{"formula": "monoclinic In₂Ga₃P₄As", "sg": "Cm, #8", "case": "neutral In vacancy (VIn) (next to 3 As and 1 P), 30 atoms/cell", "xc": "SCAN", "theoretical electronic gap between occupied and empty levels [eV]": 0.000}
{"formula": "trigonal SrRuIrO₆", "sg": "P312, #149", "xc": "DFT-LDA", "theoretical electronic gap between occupied and empty levels [eV]": 0.000}